First-principles data

[DFT (PBEsol)] Zr3NbC2N2 in Cmmm (remark: without LO-TO splitting): ω_max(Γ) = 630 cm-1
[PET-OMat-S (machine-learned potential)] CrB-type YGe in Cmcm, under uniaxial strain of -1.2% in the [100] direction: minimum optical phonon frequency ω_min at the Γ point (imaginary modes negative) = 100.7 cm-1
[PBEsol+SOC] Ti3Se in Cmcm: DOS near EF (about ±0.2 eV) = 0.814 states/eV per atom
[SOGGA11] AlIn2 in C2/m, in the unit cell of In2Sn: computed band gap Eg = 0.00 eV
[DFT (PBEsol)] Al2InN3 in P3m1, under uniaxial strain of -3% in the [0001] direction: mean atomic volume = 11.8 Å^3/atom
[TM] MoCr2Nb2Ta in Cmmm, +1.2% biaxial strain parallel to (010): mean atomic volume = 15.5 Å^3/atom
[DFT (PBEsol)] SnCsF2Br in Cm, under uniaxial strain of -1.5% in the [010] direction: first-shell Sn bond distance (max.) = 2.062 angstrom, average strain perpendicular to the loading direction = 0.280 %
[N12] NiMgO2 in Pmmm: mean atomic volume = 8.8 Å^3/atom
[DFT (r2SCAN)] KTlH2I4 in I422: minimum optical phonon frequency ω_min at the Γ point (imaginary modes negative) = 23.31 cm-1, direction-averaged optical dielectric constant = 4.170, direction-averaged n(0) = 2.042, birefringence Δn (ne − no) = -0.267
[DFT (r2SCAN)] CsMgRbF4 in I4mm: minimum optical phonon frequency ω_min at the Γ point (imaginary modes negative) = 72.83 cm-1, direction-averaged optical dielectric constant = 2.192, direction-averaged n(0) = 1.480, birefringence Δn (ne − no) = -0.011
[rev-vdW-DF2] Ti2NbMoN4 in P-6m2: DOS near EF (about ±0.2 eV) = 0.659 states/eV per atom
[DFT (r2SCAN)] Ca2Cu2In in Immm: room-temperature resistivity = 16.8 uOhm cm
[DFT (PBEsol)] PdKRbBr4 in Pmmm (remark: doubtful): static dielectric constant = 5.6
[DFT (r2SCAN)] CsTlCu2Br2Cl2 in C2: ΔEf = -1.07 eV per atom
[optB86b-vdW] Sn2CSi in R3m (remark: doubtful): DOS near EF (about ±0.2 eV) = 0.376 states/eV per atom
[hybrid DFT (HSE06)] CoSi2 in I4/mcm: DOS near EF (about ±0.4 eV) = 0.244 states/eV per atom, maximum zone-centre phonon frequency ω_max of the modelled cell = 443.8 cm-1
[HISS] SnScMg2 in P4/mmm, P = 2 GPa: mean atomic volume = 21.0 Å^3/atom
[DFT (r2SCAN)] ScLuLa2O6 in P2_1/c: minimum optical phonon frequency ω_min at the Γ point (imaginary modes negative) = 81.36 cm-1, direction-averaged optical dielectric constant = 4.496, direction-averaged n(0) = 2.120
[r2SCAN+D3(BJ)] PbNaSb in F-43m: mean atomic volume = 33.9 Å^3/atom
[r2SCAN+SOC] Cd2Si2PSb2As in C2: mean atomic volume = 26.2 Å^3/atom
[BEEF-vdW] gamma-GaSe in R3m, +1.6% uniaxial strain along [11-20], other dimensions held: elastic strain energy = 1.505 meV/atom, uniaxial stress (tension positive) = 1.225 GPa
[GFN1-xTB (tight binding)] In5P4Sb in I-4: minimum optical phonon frequency ω_min at the Γ point (imaginary modes negative) = 41.69 cm-1
[optB88-vdW] magnesium antimonate in C2/m: hole effective mass (harmonic mean over directions) = 3.320 m_e
[SevenNet-0+D3(BJ) (machine-learned potential)] Bi2In2Se5 in P-3m1, -4.5% biaxial strain parallel to (0001) (remark: without LO-TO splitting): ω_max(Γ) = 173 cm-1
[DFT (LDA)] Sc4ZnAs4S in R3m: mean atomic volume = 25.2 Å^3/atom
[HSEsol] MnAlSn in Pnma: mean atomic volume = 14.7 Å^3/atom
[DFT (PBEsol)] Pb5SnS4Se2 in P-3m1: bulk modulus K = 58 GPa
[DFT (r2SCAN)] Sc2InN3 in I4/mmm: mean atomic volume = 11.9 Å^3/atom
[WC] SrInBi in P3m1: ΔEf = -0.57 eV per atom
[optB86b-vdW] Ga3MoSc2 in R-3m (remark: doubtful: it includes the strain energy of another functional's geometry): ΔEf = -0.48 eV per atom
[hybrid DFT (HSE06)] antiperovskite AlGd3C, -3.6% biaxial strain parallel to (001) (remark: without LO-TO splitting): ω_max(Γ) = 314 cm-1
[PET-OMat-S (machine-learned potential)] Hf2PbGeO8 in Cmm2: bulk modulus K = 180 GPa